{"formula": "stannite Cu2CdSiTe4", "sg": "I-42m", "xc": "HSE06 hybrid DFT", "calculated band gap Eg [eV]": 1.31}
{"formula": "orthorhombic Ga4InAlCu2La2", "sg": "Pmm2, no. 25", "case": "ε_biax = +0.75% in the (100) plane", "xc": "r2SCAN meta-GGA", "calculated band gap Eg [eV]": 0.00}
{"formula": "orthorhombic PtTiGe2", "sg": "Pmc21, no. 26", "case": "uniaxially strained by -3% along [010]", "xc": "DFT (PBEsol)", "calculated band gap Eg [eV]": 0.00}
{"formula": "tetragonal AlNi2Hf2As", "sg": "I-42d, no. 122", "case": "uniaxially strained by +1% along [001]", "xc": "HSE06 hybrid DFT", "calculated band gap Eg [eV]": 0.72}
{"formula": "tetragonal Al4Au3Ba2As", "sg": "P-4m2, no. 115", "xc": "DFT (PBEsol)", "calculated band gap Eg [eV]": 0.00}
{"formula": "Cd2Ta2O7", "sg": "C2/m", "xc": "M05-2X", "calculated band gap Eg [eV]": 7.94, "expt.": "Cd2Ta2O7 (Fd-3m): band gap 3.35 eV"}
{"formula": "Ba2N6BrCl", "sg": "Pm", "xc": "r2SCAN meta-GGA", "calculated band gap Eg [eV]": 4.47}
{"formula": "Mg3Ga2P4", "sg": "C2/c", "case": "at 6 GPa", "xc": "r2SCAN meta-GGA", "calculated band gap Eg [eV]": 0.92}
{"formula": "rhombohedral Ta3Sb2", "sg": "R-3m, no. 166", "xc": "r2SCAN meta-GGA", "calculated band gap Eg [eV]": 0.00}
{"formula": "tetragonal AlKSe2", "sg": "I4/mcm, no. 140", "case": "+2.4% biaxial strain parallel to (001), zero out-of-plane strain", "xc": "B3LYP", "calculated band gap Eg [eV]": 4.19}
{"formula": "RbKMoCl4Br2", "sg": "C2", "case": "+2.4% uniaxial strain along [001]", "xc": "HSE06 hybrid DFT", "calculated band gap Eg [eV]": 1.29}
{"formula": "orthorhombic NaSb3O4Br2", "sg": "Amm2, no. 38", "xc": "DD-RSH-CAM+SOC", "calculated band gap Eg [eV]": 2.92}